First-principles data

α-cristobalite SiO2 (101) with silanol number αOH = 4.9 nm⁻² (single silanols), I atom (bonded to B; one of 3 alike) of intact adsorbed BI3, adsorption density 0.61 nm⁻² by r²SCAN ΔSCF on r²SCAN+rVV10 geometries (remark: its lab check passed, but had no case like this) → binding energy Eb of the iodine 3d5/2 level with respect to the vacuum level of the surface without adsorbates (calibrated to one measured line) 625.58 eV
clean NiSi(010) surface (indexed in Pnma with b as the shortest axis), I atom (bonded to Si of the surface) of reacted TiI4 (split into I2Ti (on Ni and Si), I (on Si) and I (on Ni)), adsorption density 0.89 nm⁻² by r²SCAN ΔSCF on r²SCAN+rVV10 geometries (remark: its lab check passed, but had no case like this; the thin slab distorts; the surface is metastable, as it has a lower form; other products may be lower) → I 3d5/2 core-level binding energy relative to EF (calibrated against one experimental peak) 619.21 eV
hydroxylated h-La2O3(0001) with 10.0 OH nm⁻², I atom (bonded to 2 La of the surface; accepting 2 H bonds from O) of reacted SiH2I2 (split into H2ISi (on O) and I (on La)), adsorption density 0.83 nm⁻² by r²SCAN ΔSCF on r²SCAN+rVV10 geometries (remark: its lab check passed, but had no case like this; one of several forms of this termination; the surface is metastable, as it has a lower form; other products may be lower; a little less sure, as it converged slowly) → binding energy Eb of the iodine 3d5/2 level with respect to the vacuum level of the surface without adsorbates (calibrated to one measured line) 622.52 eV
clean W(110) surface, I atom (bonded to 3 W of the surface) of reacted TiI4 (split into I3Ti (on W) and I (on W)), adsorption density 0.88 nm⁻² by RPBE ΔSCF on r²SCAN+rVV10 geometries (remark: its lab check passed, but had no case like this; other products may be lower) → I 3d5/2 core-level binding energy relative to EF (calibrated against one experimental peak) 620.46 eV
hydroxylated m-HfO2(-111) with terminal and bridging OH coverages of 2.3 and 2.3 nm⁻², I atom (bonded to Hf of the surface; accepting 2 H bonds from O) of reacted SiI4 (split into I3Si (on Hf and O) and I (on Hf)), adsorption density 0.76 nm⁻² by PBEsol ΔSCF on r²SCAN+rVV10 geometries (remark: its lab check passed, but had no case like this; other products may be lower) → binding energy Eb of the iodine 3d5/2 level with respect to the vacuum level of the surface without adsorbates (calibrated to one measured line) 623.71 eV
buckled-dimer Si0.5Ge0.5(100)p(2×2) surface without adsorbates, I atom (bonded to Si) of intact adsorbed SiH2I2, adsorption density 0.82 nm⁻² by HSE06 ΔSCF on r²SCAN+rVV10 geometries (remark: its lab check passed, but had no case like this; one random arrangement of the alloy; at best metastable, as a reacted form is lower; less sure, as electrons probably drifted into a level that the hole pulls down) → binding energy Eb of the iodine 3d5/2 level with respect to the vacuum level of the surface without adsorbates (calibrated to one measured line) 625.70 eV